First-principles data

We ran r2SCAN+rVV10 with HSE06 band edges on a Pd (100)/AlInN2 (010) [wurtzite (10-10)] Schottky contact (remark: this method failed a lab check: a barrier's change between two metals on one substrate) and found that its Schottky barrier height for electrons is 1.18 eV and its Schottky barrier height for holes is 1.33 eV.
When a Ta2N (10-10)/GaPO4 (10-10) Schottky contact is calculated with r2SCAN+rVV10 with HSE06 band edges (remark: this method failed a lab check: a barrier's change between two metals on one substrate), the Schottky barrier height for electrons is 0.49 eV and the Schottky barrier height for holes is 6.22 eV.
We ran r2SCAN with HSE06's opening on amorphous SiO2/largely crystalline HfO2 with a mixed oxide layer of 50% Gd and 50% Tm (remark: a learned potential made the glass; 4f levels left out) and found that its calculated slab band gap is 4.867 eV.
We ran DFT (r2SCAN) on TiY on amorphous Al2O3 (remark: a learned potential made the glass) and found that its vacuum work function of the separated metal slab is 2.960 eV and its rigid work of separation is 3.806 J m-2.
When PtSe2 on MoS2 is calculated with HSE06 with r2SCAN's spin-orbit shift, the calculated band gap of MoS2 is 2.074 eV and the calculated band gap of PtSe2 is 1.741 eV.
When P-6m2 NbN(10-10) on Fm-3m TiC(100) is calculated with r2SCAN+rVV10, the work of separation per unit area is 1.03 J m-2, the d_min (film–substrate) is 1.41 Å and the contact potential difference is 1.07 eV.
When N in hcp Co at 700 K is calculated with DFT (r2SCAN), the Gibbs free energy of grain boundary segregation is -0.289 eV, the solute segregation energy at the strongest trapping site is -0.461 eV and the misfit volume ΔV is 7.568 Å^3.
When the IrO2 (110)/MoSe2 monolayer junction is calculated with r2SCAN+rVV10 with HSE06 band edges (remark: this method failed a lab check: a barrier's change between two contacts, against spectra), the Schottky barrier height for electrons is 1.474 eV and the Schottky barrier height for holes is 0.331 eV.
When the VH2 (110)/Gd2O3 (110) interface is calculated with r2SCAN+rVV10 (remark: this method failed a lab check: work of separation), the work of separation per unit area is 1.39 J m-2.
We ran r2SCAN+rVV10 with HSE06 band edges on Im-3m Cr(111) on P21/c Bi2O3(10-1) (remark: this method failed a lab check: a barrier's change between two metals on one substrate) and found that its Schottky barrier height for holes is 2.29 eV.
When I-42d CuGaTe2(110) on F-43m AlSb(110) is calculated with r2SCAN+rVV10 with HSE06 band edges (remark: this method missed its lab check), the conduction band offset (CuGaTe2 relative to AlSb) is -0.28 eV.
We ran dielectric-dependent PBE0 on amorphous Ho0.6Al0.4O1.5 on GaN (remark: a learned potential made the glass; 4f levels left out) and found that its calculated insulator band gap is 6.140 eV.
When the In0.125Al0.625Ga0.25N/Ga0.625Al0.375N heterojunction, (0001) orientation, at the in-plane lattice constant of GaN is calculated with HSE06+SOC (remark: this method failed a lab check: barrier for holes), the valence band offset (In0.125Al0.625Ga0.25N relative to Ga0.625Al0.375N) is -0.017 eV.
We ran r2SCAN+rVV10 on the LaZn (110)/ZrTe (10-11) interface and found that its d_min (film–substrate) is 2.85 Å and its contact potential difference is -0.10 eV.
When P6/mmm HfB2(0001) on P4/mmm FePt(101) is calculated with r2SCAN+rVV10, the work of separation per unit area is 4.92 J m-2, the d_min (film–substrate) is 2.59 Å and the contact potential difference is 0.04 eV.
When CoSi on Si(110) is calculated with r2SCAN with HSE06 band edges, the Schottky barrier height for electrons is 0.59 eV and the Schottky barrier height for holes is 0.52 eV. Experiment gives CoSi on Si a Schottky barrier for electrons of 0.68 eV (n-type, approximate value) and a Schottky barrier for holes of 0.38 eV (p-type).
When TiSi(101) film on Si(001) substrate, Sc on the Ti site at the interface (0.84×10¹⁴ cm⁻²) is calculated with DFT (r2SCAN) (remark: an idealized interface; this method failed its lab check), the E_seg (relative to bulk TiSi) is -0.12 eV and the ΔSBH for electrons (doped − undoped) is 0.00 eV.
When the ZnAs2 (010)/Nd2O2Te (103) interface is calculated with r2SCAN+rVV10, the work of separation per unit area is 0.50 J m-2, the d_min (film–substrate) is 3.23 Å and the interface dipole is 0.45 eV.
We ran r2SCAN+rVV10 on the Nb (110)/PdSe2 (001) interface and found that its d_min (film–substrate) is 2.56 Å and its interface dipole is -0.16 eV.
We ran DFT (r2SCAN) on Na as an interstitial at the interface of Si0.5Ge0.5 on Si(001) (0.84×10¹⁴ per cm²) (remark: the alloy is an ordered stand-in) and found that its segregation energy from bulk Si is -0.22 eV and its E_seg (relative to bulk Si0.5Ge0.5) is 0.02 eV.
When CuInSe2 (110) on CdSnP2 (110) is calculated with hybrid DFT (HSE06) (remark: not checked against measurements), the valence band offset (CuInSe2 relative to CdSnP2) is 0.16 eV and the conduction band offset (CuInSe2 relative to CdSnP2) is -0.31 eV.
We ran r2SCAN+rVV10 on the Ru4Si3 (001)/B6As (01-12) interface and found that its d_min (film–substrate) is 1.95 Å and its interface dipole is 0.02 eV.
When amorphous Dy0.9Zr0.1O1.55 on InSb is calculated with DFT (r2SCAN) (remark: a learned potential made the glass; this method failed its lab check), the insulator density is 7.903 g/cm³ and the high-frequency dielectric constant of the insulator is 3.871.
We ran r2SCAN+rVV10 on P21/c La2SiO5(100) on P42/nmc ZrO2(001) and found that its work of separation per unit area is 1.29 J m-2, its d_min (film–substrate) is 2.11 Å and its interface dipole is -1.77 eV.
When the PbS (100)/KN3 (001) interface is calculated with r2SCAN+rVV10, the work of separation per unit area is 0.33 J m-2, the d_min (film–substrate) is 2.92 Å and the interface dipole is 0.16 eV.
When Im-3m Mo(110) on Fm-3m YB12(110) is calculated with r2SCAN+rVV10, the work of separation per unit area is 5.55 J m-2, the d_min (film–substrate) is 2.14 Å and the contact potential difference is -0.16 eV.
We ran DFT (r2SCAN) on Mg_Ga at the HfN(111)/GaN(0001) interface (2.85×10¹⁴ cm⁻²) (remark: another sort of site lies lower; the reference site may not be converged; a lone dopant may differ; an idealized interface; this method failed its lab check on Si and Ge) and found that its E_seg (relative to bulk GaN) is -1.29 eV.
When HfO2 covered by BiTl is calculated with DFT (r2SCAN) (remark: a learned potential made the glass), the vacuum work function of the separated metal slab is 3.572 eV and the rigid work of separation is 0.319 J m-2.
When the Ru (10-10)/PdSe2 monolayer junction is calculated with r2SCAN+rVV10 (remark: the sheet didn't stay whole), the unrelaxed W_sep is 4.457 J m-2, the interlayer distance is 1.712 Å, the contact work function is 4.840 eV and the vacuum-level shift ΔE_vac upon sheet adsorption is 0.331 eV.
We ran DFT (r2SCAN) on Si→B substitution at the CoSi2(110)/Si(110) junction interface (0.8×10¹⁴ cm⁻²) (remark: another sort of site lies lower; the Fermi level reaches a band edge; an idealized interface; this method failed its lab check) and found that its ΔSBH for electrons (doped − undoped) is 0.22 eV.
When Pd(111) on Bi2O3(−101) (bismite structure) is calculated with r2SCAN+rVV10 (remark: this method failed a lab check: a work of adhesion's change between two substrates), the interface separation energy is 1.21 J m-2, the work of adhesion (limited to the metal's work of cohesion) is 1.21 J m-2 and the wetting angle is 111 degrees.
We ran r2SCAN+rVV10 on the TaRu (101)/Rb2P3 (011) interface (remark: this method failed a lab check: work of separation) and found that its work of separation per unit area is 1.88 J m-2.